HSE06 run on ordered Mg0.25Hg0.75Te [#38] finished: calculated band-gap energy = 0.5 eV
PBEsol+SOC run on Mn2C [#140] finished: calculated band-gap energy = 0.0 eV
HSE06 run on ZnCoHf [#63] finished: calculated band-gap energy = 0.0 eV
HSE06 run on Rb2KTeH [P4/mmm], +2% uniaxial strain along [100] finished: calculated band-gap energy = 3.2 eV
HSE06 run on wurtz-stannite CdCu2SiSe4, +4.5% shear, axes [100] and [001] finished: calculated band-gap energy = 1.6 eV
PBEsol+SOC run on NbRb2SeBrCl4 [#107] finished: calculated band-gap energy = 1.3 eV
DD-RSH-CAM run on InPSTe3 [#1] finished: calculated band-gap energy = 1.3 eV
LDA run on TiSn4S4Se6 [#156] (remark: doubtful: the gap is so narrow that the bands may be crossed or inverted) finished: calculated band-gap energy = 0.1 eV
PBEsol run on K5H4F [Immm] finished: calculated band-gap energy = 3.5 eV
B1WC run on Mg3BN3 [P4/mmm], at 10 GPa finished: calculated band-gap energy = 1.2 eV
PBEsol run on ScZr3O [Pm-3m] finished: calculated band-gap energy = 0.0 eV
r2SCANh+SOC run on CdCa2IBr5 [#8], -1.2% [010] uniaxial strain finished: calculated band-gap energy = 3.7 eV